First-principles data

At the HSE06 level, rhombohedral Na3Cr3GeO8 [R-3m, rhombohedral] shows a calculated band gap of 4.74 eV. At the HSE06 level, Ag2PaF8 [Fmm2] shows a calculated band gap of 0.35 eV. At the HSE06 level, orthorhombic europium gallium oxide (EuGa2O4) [Ama2, orthorhombic] shows a calculated band gap of 1.00 eV. According to r2SCAN, orthorhombic Sr-Ca compound Sr11Ca3 [Immm, orthorhombic] has a calculated band gap of 0.00 eV.